| Crystal | Symmetry | System | Theory | Work function φ [eV] |
|---|---|---|---|---|
| Eu1 Ge3 Rh1 | I4mm, No. 107 | (001) facet, Rh-terminated, with 2 Ge beneath | r2SCAN | 4.53 |
| Sc2GaGe | Amm2 | (111) surface, ending in Ge over Sc | r2SCAN | 4.10 |
| Nb6RuPd | Pm-3 | (110) surface, ending in RuPd over 2 Nb | r2SCAN | 4.29 |
| Ni1 Pt2 Y3 Zn3 | P-62m, No. 189 | (11-21) facet, Zn-terminated, with Ni beneath | r2SCAN | 3.75 |